Calculated properties

crystal	experimental value	functional	longitudinal speed of sound in a polycrystal [km/s]	transverse speed of sound in a polycrystal [km/s]	elastic Debye temperature [K]
CdTe	longitudinal speed of sound = 3.4 km/s (zincblende, 300 K), transverse speed of sound = 1.7 km/s (zincblende, 300 K), Debye temperature = 158 K (sphalerite, best fit to thermal property data)	LDA	3.314	1.582	164.9